{"compound": "Pt2Be", "space_group": "Pnma", "method": "DFT (r2SCAN)", "total magnetic moment per atom [μB per atom]": 0.00}
{"compound": "tetragonal LaGaN2", "space_group": "I-42d", "method": "hybrid DFT (HSE06)", "total magnetic moment per atom [μB per atom]": 0.00}
{"compound": "orthorhombic ordered Mg0.125Cd0.625Zn0.25", "space_group": "Amm2", "method": "DFT (r2SCAN)", "total magnetic moment per atom [μB per atom]": 0.00}
{"compound": "rhombohedral Na2BiSbO6", "space_group": "R3", "method": "DFT (r2SCAN)", "total magnetic moment per atom [μB per atom]": 0.00}
{"compound": "Ra3Hg2", "space_group": "P4/mbm", "method": "DFT (r2SCAN)", "total magnetic moment per atom [μB per atom]": 0.00}
{"compound": "monoclinic PbTiS3", "space_group": "P2_1/c", "method": "DFT (r2SCAN)", "total magnetic moment per atom [μB per atom]": 0.00}
{"compound": "monoclinic Tc2Ga3Ge3", "space_group": "P2_1/c", "method": "DFT-PBEsol", "total magnetic moment per atom [μB per atom]": 0.00}
{"compound": "hexagonal Ta5N6", "space_group": "P6_3/mcm", "method": "DFT (r2SCAN)", "total magnetic moment per atom [μB per atom]": 0.00}
{"compound": "hexagonal ScCuGe", "space_group": "P-62m", "method": "r2SCAN+rVV10", "total magnetic moment per atom [μB per atom]": 0.00}
{"compound": "orthorhombic TaMoTe4", "space_group": "Pmn2_1", "method": "r2SCAN+rVV10", "total magnetic moment per atom [μB per atom]": 0.00}
{"compound": "ZrBeB", "space_group": "P-6m2", "method": "DFT-PBEsol", "total magnetic moment per atom [μB per atom]": 0.00}
{"compound": "beta-WB", "space_group": "Cmcm", "method": "DFT (r2SCAN)", "total magnetic moment per atom [μB per atom]": 0.00}
{"compound": "tetragonal BaTiO3", "space_group": "P4mm", "method": "DFT-PBEsol", "total magnetic moment per atom [μB per atom]": 0.00}
{"compound": "tetragonal Li2PdSn2", "space_group": "I4_1/amd", "method": "DFT (r2SCAN)", "total magnetic moment per atom [μB per atom]": 0.00}
{"compound": "monoclinic CsTlO2", "space_group": "C2/c", "method": "DFT (r2SCAN)", "total magnetic moment per atom [μB per atom]": 0.00}
{"compound": "monoclinic NbIO2F4", "space_group": "C2", "method": "r2SCAN+D4", "total magnetic moment per atom [μB per atom]": 0.00}
{"compound": "orthorhombic Lu2RhIr", "space_group": "Amm2", "method": "DFT (r2SCAN)", "total magnetic moment per atom [μB per atom]": 0.00}
{"compound": "HoSb", "space_group": "Fm-3m", "method": "r2SCAN+rVV10", "remark": "4f moments left out", "total magnetic moment per atom [μB per atom]": 0.00}
{"compound": "orthorhombic CdZnSeS", "space_group": "Pmm2", "method": "hybrid DFT (HSE06)", "total magnetic moment per atom [μB per atom]": 0.00}
{"compound": "chalcopyrite BeSnAs2", "space_group": "I-42d", "method": "DFT (r2SCAN)", "total magnetic moment per atom [μB per atom]": 0.00}
{"compound": "BaSr2Ti2O7", "space_group": "I4/mmm", "method": "DFT (r2SCAN)", "total magnetic moment per atom [μB per atom]": 0.00}
{"compound": "hexagonal CsYBr3", "space_group": "P6_3/mmc", "method": "r2SCAN+rVV10", "total magnetic moment per atom [μB per atom]": 0.00}
{"compound": "Ge2ICl7", "space_group": "Cm", "method": "rev-vdW-DF2", "total magnetic moment per atom [μB per atom]": 0.00}
{"compound": "LaSnSb2", "space_group": "C2221", "method": "r2SCAN+rVV10", "total magnetic moment per atom [μB per atom]": 0.00}
{"compound": "CsLaHg2Cd2", "space_group": "P-3m1", "method": "DFT (r2SCAN)", "remark": "the magnetic order is undecided", "total magnetic moment per atom [μB per atom]": 0.03}
{"compound": "tetragonal Ag2PtBr6", "space_group": "I4/m", "method": "r2SCAN+rVV10", "total magnetic moment per atom [μB per atom]": 0.00}
{"compound": "tetragonal K2TiCl6", "space_group": "I4/m", "method": "DFT (r2SCAN)", "total magnetic moment per atom [μB per atom]": 0.00}
{"compound": "tetragonal AgInSiSe4", "space_group": "I-4", "method": "DFT (r2SCAN)", "total magnetic moment per atom [μB per atom]": 0.00}
{"compound": "rhombohedral La2ZnNiO6", "space_group": "R-3", "method": "DFT (r2SCAN)", "total magnetic moment per atom [μB per atom]": 0.00}
{"compound": "tetragonal Ti2O2F", "space_group": "I4/mmm", "method": "DFT (r2SCAN)", "total magnetic moment per atom [μB per atom]": 0.00}
{"compound": "YNiB2", "space_group": "Pnma", "method": "DFT (r2SCAN)", "total magnetic moment per atom [μB per atom]": 0.00}
{"compound": "monoclinic As4SeS4", "space_group": "C2/c", "method": "r2SCAN+rVV10", "total magnetic moment per atom [μB per atom]": 0.00}